DFT results

Calculations on AsCu3S4 in Pmn21, No. 31 with r2SCAN yield a gravimetric O2 uptake in the first step of 12.2 %. With r2SCAN+rVV10, we obtain for LaNaTe4 in P4/nbm, No. 125 a gravimetric O2 uptake in the first step of 1.9 %. With r2SCAN+rVV10, we obtain for HgCdSe2 in R3m a gravimetric O2 uptake in the first step of 10.2 %. Calculations on As4Na4Ra2Sn in P63cm, No. 185 with r2SCAN+rVV10 yield a gravimetric O2 uptake in the first step of 0.9 %. With r2SCAN+rVV10, we obtain for AgAuSe in Cmcm, No. 63 a gravimetric O2 uptake in the first step of 4.2 %. With r2SCAN, we obtain for ordered W0.5Mo0.5Te2 in P-6m2, No. 187 a gravimetric O2 uptake in the first step of 5.5 %. Calculations on P2SbSe6Tl in P-31c, No. 163 with r2SCAN+rVV10 yield a gravimetric O2 uptake in the first step of 10.8 %. With r2SCAN, we obtain for Hg2S4Sn in I-4, No. 82 a gravimetric O2 uptake in the first step of 4.9 %. With r2SCAN, we obtain for Ga4HgP4Se in R3m, No. 160 a gravimetric O2 uptake in the first step of 32.8 %. Calculations on AsS3Sb in P21/c, No. 14 with r2SCAN+rVV10 yield a gravimetric O2 uptake in the first step of 13.7 %. Calculations on CsGaS2-mC16 in C2/c with r2SCAN+rVV10 yield a gravimetric O2 uptake in the first step of 8.0 %. With r2SCAN, we obtain for Er2Sb2Sn in P4/nmm, No. 129 a gravimetric O2 uptake in the first step of 4.6 %. Calculations on CsPSe4 in C2/m, No. 12 with r2SCAN+rVV10 yield a gravimetric O2 uptake in the first step of 3.3 %. Calculations on CsCuSe in Cmcm, No. 63 with r2SCAN yield a gravimetric O2 uptake in the first step of 5.8 %. With r2SCAN+rVV10, we obtain for GaRbS6Sn2 in P1, No. 1 a gravimetric O2 uptake in the first step of 9.6 %. Calculations on CdSe4Tl2 in I-4, No. 82 with r2SCAN+rVV10 yield a gravimetric O2 uptake in the first step of 5.7 %.